{"compound": "rhombohedral ordered In0.2Ga0.8P0.4Sb0.6", "space_group": "R3m", "system": "(11-20) surface plane, 6.3 Å film", "method": "HSE06", "calculated minimum direct band gap [eV]": 0.953}
{"compound": "monoclinic Ag6BaIn6", "space_group": "C2/m", "system": "Ba_In⁰ center (site 1 of 3), 26-atom cell, from the pure elements", "method": "SOGGA", "remark": "doubtful: it includes the strain energy of another functional's geometry", "defect formation enthalpy ΔHf [eV]": 0.34}
{"compound": "tetragonal AuLaYZn", "space_group": "P4mm", "system": "(110) surface plane, 5.1 Å film", "method": "r²SCAN", "average nearest-neighbour interatomic distance [angstrom]": 2.922, "z_max − z_min of the slab's atomic positions [angstrom]": 2.810, "closest atom–atom distance [angstrom]": 2.837}
{"compound": "rhombohedral potassium tribromide (KBr3)", "space_group": "R-3m", "system": "Se_Br center (2-fold site), 1 in 24", "method": "MACE-MPA-0 (machine-learned potential)", "energy of substitution [eV]": 1.01}
{"compound": "triclinic ordered In0.5Ga0.5P0.75As0.25", "space_group": "P1", "system": "Cd_Ga center (site 3 of 4), 1 in 8", "method": "r²SCAN", "a [angstrom]": 4.040, "cell length b [angstrom]": 7.028, "cell length c [angstrom]": 14.05, "⟨dNN⟩ (dopant site, 4-fold coordination) [angstrom]": 2.548, "ΔV/V (per-atom volumes) [%]": 1.194}
{"compound": "rhombohedral ordered CdS0.8Se0.2", "space_group": "R-3m", "system": "Se_Cd⁰ center (site 3 of 3), 30-atom cell, from the pure elements", "method": "PET-MAD-S 1.6 (machine-learned potential)", "defect formation enthalpy ΔHf [eV]": 2.43}
{"compound": "rhombohedral As3PSc8Se4", "space_group": "R-3m", "system": "B_Se center (site 1 of 2), 1 in 8", "method": "LDA", "density of states within about 0.4 eV of the Fermi energy [states/eV per atom]": 0.325}
{"compound": "tetragonal CuNbPd6", "space_group": "P4/mmm", "system": "V_Nb⁰ center, 32-atom cell", "method": "r²SCAN", "mean outward relaxation of the nearest neighbours around the defect [angstrom]": 0.001, "maximum atomic displacement in the host lattice [angstrom]": 0.026}
{"compound": "cubic AuMg3N", "space_group": "Pm-3m", "system": "Au_Mg⁰ center, 40-atom cell", "method": "PBEsol", "density of states within about 0.4 eV of the Fermi energy [states/eV per atom]": 0.316}
{"compound": "hexagonal CuSiY", "space_group": "P-6m2", "method": "r²SCAN", "a [angstrom]": 4.009, "cell length c [angstrom]": 4.059, "theoretical density [g/cm^3]": 5.307, "average nearest-neighbour interatomic distance [angstrom]": 2.569, "closest atom–atom distance [angstrom]": 2.314}
{"compound": "orthorhombic Ba3HfO9Ti2", "space_group": "Amm2", "system": "N_O center (next to 2 Ti), 5.56% N", "method": "r²SCAN", "M_tot per cell [μB]": 1.002, "largest on-site spin moment [μB]": 0.549}
{"compound": "tetragonal CIn2Ti4", "space_group": "I4_1/amd", "system": "(001) surface plane, 6.4 Å film", "method": "BLYP", "density of states within about 0.2 eV of the Fermi energy [states/eV per atom]": 1.056}